Calculations on an Al atom (in C4H10Al; bonded to 2 C, and to 2 N of the surface) of reacted AlEt3 (split into C4H10Al (on Al and N) and C2H5 (on Al)) on bare AlN(10-10) (coverage 1.08 per nm²) with HSE06 ΔSCF on r2SCAN+rVV10 geometries (remark: not checked against measurements; other products may be lower) yield an Al 2p3/2 CLS (reference: Al coordinated to 3 C in a free Et3Al molecule) of -0.50 eV.

With HSE06 ΔSCF on r2SCAN+rVV10 geometries, we obtain for an Al atom (in a molecule with no bond to the surface; bonded to 3 C) of intact adsorbed Al2Me6 on hydroxyl-terminated α-Al2O3(0001) at a bridging OH coverage of 15.3 nm⁻² (θ = 0.73 nm⁻²) (remark: not checked against measurements; partly dissociated, with a bond stretched by over 18%) a core-level Al 2p3/2 binding-energy shift (relative to Al bonded to 4 C in gaseous Al2Me6) of -2.12 eV.

Calculations on an Al atom (in C4H10AlO; bonded to O and C, and to 2 O of the surface) of reacted AlMe2(OiPr) (split into C4H10AlO (on Hf and O) and CH3 (on Hf)) on bare, unpassivated (001) surface of the monoclinic polymorph of HfO2 (θ = 0.95 nm⁻²) with r2SCAN ΔSCF on r2SCAN+rVV10 geometries (remark: not checked against measurements; the surface is metastable, as it has a lower form; other products may be lower) yield a relative Al 2p3/2 binding energy (zero at Al bonded to O and 2 C in gas-phase Me2AlOiPr) of -0.23 eV, an initial-state part of the Al 2p3/2 shift (relative to Al bonded to O and 2 C in gaseous AlMe2(OiPr)) of 1.01 eV and a ΔE_FS, final-state contribution to the Al 2p3/2 BE shift relative to Al bonded to O and 2 C in gaseous DMAI of -1.24 eV.